WS2/PdSe2 van der Waals heterostructure; r2SCAN+rVV10 with HSE06 band edges (remark: this method failed a lab check: barrier for holes); hole barrier from the lower sheet into the upper: -0.151 eV
CaI2/SnS2 van der Waals heterostructure; r2SCAN+rVV10 with HSE06 band edges (remark: this method failed a lab check: barrier for holes); hole barrier from the lower sheet into the upper: -0.301 eV